Calculated properties

Formula, Symmetry, System, Method, Result
palladium selenite, -, "neutral missing Se atom in a sheet, 40 atoms/cell", r2SCAN, z_max − z_min of the atomic positions 4.536 Å; average outward relaxation of the first-neighbor shell around the defect -0.124 Å; largest displacement of a host atom 0.937 Å
Co5 Pd1, P4/mmm, -, r2SCAN, density of states within about 0.2 eV of the Fermi energy 0.750 states/eV per atom; spin polarization near the Fermi level -61.76 %; maximum local spin moment 1.986 μB